Computed values

We ran PBEsol on FePdNi2 [P4/mmm] and found that its length of lattice vector a is 3.629 Å, its c is 3.584 Å, its calculated density is 9.840 g/cc and its mean nearest-neighbor separation is 2.550 Å. We ran PBE+U on the silver manganese rhodium oxide AgMnRhO4 [#74] and found that its length of lattice vector a is 6.075 Å, its b-axis lattice constant is 6.292 Å and its c is 9.094 Å. We ran PBEsol on NaCd intermetallic [#59] (+1.2% uniaxial strain along [100]) and found that its length of lattice vector a is 3.176 Å, its b-axis lattice constant is 5.154 Å, its c is 5.936 Å, its calculated density is 4.628 g/cc, its mean nearest-neighbor separation is 3.143 Å and its distance from sodium to the closest atom in its first coordination shell is 3.143 Å. As measured, LaS (NaCl type, Fm-3m) at ambient pressure has a = 5.842 Å. As measured, LaS (cubic, Fm-3m) at ambient pressure has a density of 5.75 g/cm³. When rock-salt LaS [#225] (at 1.5 GPa) is calculated with PBEsol, the length of lattice vector a is 5.773 Å, the calculated density is 5.903 g/cc, the mean nearest-neighbor separation is 2.886 Å, the distance from lanthanum to the closest atom in its first coordination shell is 2.886 Å, the distance from La to its farthest first-shell neighbor is 2.886 Å and the change in cell volume is -1.599 %. When Cu2HgSiTe4 (I-42m) is measured, a = 6.092, c = 11.831 Å (stannite, 300 K) and the density is 6.5416 g/cm³ (tetragonal, calculated from X-ray cell). We ran r²SCAN on stannite Cu2HgSiTe4 [#121] and found that its length of lattice vector a is 6.152 Å, its c is 11.84 Å, its calculated density is 6.416 g/cc and its mean nearest-neighbor separation is 2.596 Å. When Sb2SSeTe [#160] (-2.25% biaxial strain in the (0001) plane) is calculated with PBE+D3(BJ), the length of lattice vector a is 3.967 Å, the c is 28.91 Å, the calculated density is 6.098 g/cc, the mean nearest-neighbor separation is 2.850 Å, the distance from tellurium to the closest atom in its first coordination shell is 2.934 Å and the distance from Te to its farthest first-shell neighbor is 2.934 Å. We ran PBE on the lanthanum silver titanium oxide LaAgTi2O6 [#123] (+3.6% biaxial strain in the (001) plane) and found that its length of lattice vector a is 4.032 Å, its c is 7.693 Å, its calculated density is 5.822 g/cc, its mean nearest-neighbor separation is 2.125 Å, its distance from silver to the closest atom in its first coordination shell is 2.851 Å and its distance from Ag to its farthest first-shell neighbor is 2.906 Å. When ordered Sn0.25Ge0.75 [#156] is calculated with PBEsol, the length of lattice vector a is 4.165 Å, the c is 13.68 Å, the calculated density is 5.439 g/cc, the mean nearest-neighbor separation is 2.522 Å, the distance from tin to the closest atom in its first coordination shell is 2.593 Å and the distance from Sn to its farthest first-shell neighbor is 2.663 Å.